compound	space group	theory	remark	result
NiTaHf₂	P4/mmm	r2SCAN	-	maximum ρλ over the transport axes 22.2 ×10⁻¹⁶ Ω m²
Sc2PtAuGa4	Amm2	r2SCAN	-	Drude plasma frequency 3.55 eV; root-mean-square Fermi velocity 5.89 ×10⁵ m/s; figure of merit ρ0λ 24.6 ×10⁻¹⁶ Ω m²; lowest plasma frequency ωp 2.53 eV; maximum plasma frequency 4.18 eV; product of bulk resistivity and mean free path (ρ0λ) along the optimal axis 17.7 ×10⁻¹⁶ Ω m²
Ca4MgAg	P4/mmm	r2SCAN	-	electron occupation of the 4d subshell per silver atom 9.9; mean energy of the filled silver 4d states measured from the Fermi level -4.95 eV
MnCaCsBr₅	C2/c	r2SCAN+U+rVV10	-	largest on-site spin moment (sphere-integrated) 4.44 μ_B
Nb₃B₄	Immm	r2SCAN	-	maximum ρλ over the transport axes 13.0 ×10⁻¹⁶ Ω m²
InCs₅Cl₆	C2/m	r2SCAN+rVV10	-	volume 39.6 Å^3/atom
C₈H₂₄Cl₆N₂Re	Fm3̄m	r2SCAN+rVV10	elastically unstable	ρ_calc 1.71 g cm⁻³
Ca₄SiSb	P4/mmm	r2SCAN	-	Ca 3d projected DOS at the Fermi level (states/eV per Ca atom) 0.54; Si 3p projected DOS at the Fermi level (states/eV per Si atom) 0.072; Sb 5s projected DOS at the Fermi level (states/eV per Sb atom) 0.006; Sb 5p projected DOS at the Fermi level (states/eV per Sb atom) 0.021